| Crystal | Case | Theory | Remark | Reaction energy [eV] |
|---|---|---|---|---|
| near-interface Ge dangling bond with two Si and one Ge back-bonds at SiO2 on strain-relaxed Si0.75Ge0.25(001) | 0.9 Å into the Si0.75Ge0.25 from interface 1, total charge 0, reaction: Ge• + HCl → Ge-Cl + H | HISS | one path at one site in one model; the released atom ends up bonded, not free; an end point may not be fully relaxed; the path dips below its start; the path dips below its end; the products have a lower arrangement; not checked against measurements | -0.28 |
| Ga DB (As_2O back-bonded) near Al2O3/In0.5Ga0.5As(001) with cation termination | 0.5 Å into the In0.5Ga0.5As from interface 2, the lower cation-terminated (001) face of In0.5Ga0.5As against Al2O3, total charge 0, reaction: Ga-F + H2O → Ga-OH + HF | HSE06 | one path at one site in one model; an end point may not be fully relaxed; the path dips below its start; the path dips below its end; not checked against measurements | -0.17 |